Computed values

ZnHfN2 [P3m1] | PBEsol, on the structure from r2SCANh | ε∞ (PBEsol) 8.40
TlFeBr3 [Pnma] | r2SCAN+rVV10 | ΔEf -0.8 eV atom⁻¹